Calculated properties

DFT (r2SCAN) run on Sc3Ag2Zn9 [Immm] finished: spectral extent of optical hyperbolicity = 0.00 eV, average interband dielectric loss factor ε″ over the 800–2500 nm band = 43
DFT (r2SCAN) run on YMgAl4 [P-3m1] finished: spectral extent of optical hyperbolicity = 0.00 eV, average interband dielectric loss factor ε″ over the 800–2500 nm band = 67
DFT (r2SCAN) run on tetragonal Sc2RuCu [P4/mmm, #123] finished: spectral extent of optical hyperbolicity = 0.00 eV, average interband dielectric loss factor ε″ over the 800–2500 nm band = 21
DFT (r2SCAN) run on orthorhombic Sr2Pd4Zn5 [Fmmm, #69] finished: spectral extent of optical hyperbolicity = 0.00 eV, average interband dielectric loss factor ε″ over the 800–2500 nm band = 39
DFT (r2SCAN) run on Mg5Pd6Ga [Immm] finished: spectral extent of optical hyperbolicity = 0.00 eV, average interband dielectric loss factor ε″ over the 800–2500 nm band = 17
DFT (r2SCAN) run on La2MgIr2Al [Ibam] finished: spectral extent of optical hyperbolicity = 0.00 eV, average interband dielectric loss factor ε″ over the 800–2500 nm band = 39
DFT (r2SCAN) run on orthorhombic Sr3Ag4Sn4 [Immm, #71] finished: spectral extent of optical hyperbolicity = 0.00 eV, average interband dielectric loss factor ε″ over the 800–2500 nm band = 22
DFT (r2SCAN) run on tetragonal La2Ni3AuGa4 [P-4m2, #115] finished: spectral extent of optical hyperbolicity = 0.00 eV, average interband dielectric loss factor ε″ over the 800–2500 nm band = 36
DFT (r2SCAN) run on tetragonal Sr4LaAg5 [P4/mmm, #123] finished: spectral extent of optical hyperbolicity = 0.00 eV, average interband dielectric loss factor ε″ over the 800–2500 nm band = 18
DFT (r2SCAN) run on orthorhombic Y2Au3Zn [Fmmm, #69] finished: spectral extent of optical hyperbolicity = 0.00 eV, average interband dielectric loss factor ε″ over the 800–2500 nm band = 37
DFT (r2SCAN) run on hexagonal Ti4InC2Bi [P-6m2, #187] finished: spectral extent of optical hyperbolicity = 0.00 eV, average interband dielectric loss factor ε″ over the 800–2500 nm band = 35
DFT (r2SCAN) run on tetragonal V5WMo4 [P4/mmm, #123] finished: spectral extent of optical hyperbolicity = 0.00 eV, average interband dielectric loss factor ε″ over the 800–2500 nm band = 32
DFT (r2SCAN) run on BaPd4Ga4 [I4/m] finished: spectral extent of optical hyperbolicity = 0.00 eV, average interband dielectric loss factor ε″ over the 800–2500 nm band = 42
DFT (r2SCAN) run on tetragonal Ca2Au4Zn3Ge [P-4m2, #115] finished: spectral extent of optical hyperbolicity = 0.00 eV, average interband dielectric loss factor ε″ over the 800–2500 nm band = 52
DFT (r2SCAN) run on tetragonal Mg2AgGe [P4/mmm, #123] finished: spectral extent of optical hyperbolicity = 0.00 eV, average interband dielectric loss factor ε″ over the 800–2500 nm band = 43
DFT (r2SCAN) run on monoclinic NbWMo4 [C2/m, #12] finished: spectral extent of optical hyperbolicity = 0.00 eV, average interband dielectric loss factor ε″ over the 800–2500 nm band = 28
DFT (r2SCAN) run on tetragonal La2Rh3ZnSi4 [P-4m2, #115] finished: spectral extent of optical hyperbolicity = 0.00 eV, average interband dielectric loss factor ε″ over the 800–2500 nm band = 36
DFT (r2SCAN) run on Y3Mg3RhCuGa [P-6] finished: spectral extent of optical hyperbolicity = 0.00 eV, average interband dielectric loss factor ε″ over the 800–2500 nm band = 41
r2SCAN+rVV10 run on hexagonal Y3P2Te [P6_3/mmc, #194] finished: spectral extent of optical hyperbolicity = 0.59 eV, average interband dielectric loss factor ε″ over the 800–2500 nm band = 8.4
DFT (r2SCAN) run on FrZn2F6 [P-31m] finished: spectral extent of optical hyperbolicity = 0.20 eV, average interband dielectric loss factor ε″ over the 800–2500 nm band = 2.1
DFT (r2SCAN) run on monoclinic LaMg3Co [P2_1/m, #11] finished: spectral extent of optical hyperbolicity = 0.00 eV, average interband dielectric loss factor ε″ over the 800–2500 nm band = 50
DFT (r2SCAN) run on rhombohedral Y2MnIr3 [R-3m, #166] finished: spectral extent of optical hyperbolicity = 0.00 eV, average interband dielectric loss factor ε″ over the 800–2500 nm band = 47
DFT (r2SCAN) run on hexagonal Nb2VFe3 [P6_3/mmc, #194] finished: spectral extent of optical hyperbolicity = 0.00 eV, average interband dielectric loss factor ε″ over the 800–2500 nm band = 66
DFT (r2SCAN) run on MnFePd6 [P4/mmm] finished: spectral extent of optical hyperbolicity = 0.00 eV, average interband dielectric loss factor ε″ over the 800–2500 nm band = 37